{"formula": "amorphous InGaZnO4", "case": "Zn atom (neighbours O at 1.90, 1.96, 2.02 and 2.14 Å; nearest metal In at 2.82 Å; 1.96 Å from the defect) at an O vacancy (charge +2; the missing O was bonded to 1 In and 3 Zn; nearest metals Zn at 2.0 Å, In at 2.2 Å, Zn at 2.4 Å, Zn at 2.7 Å and Zn at 3.3 Å)", "xc": "r2SCAN ΔSCF", "remark": "not checked against measurements; a learned potential made the glass; includes a lasting rearrangement of the glass; without the cell's charged background, about 0.2 eV higher per unit of positive charge", "Zn 2p core-level binding energy shift relative to the Zn average in the defect-free film [eV]": 0.35}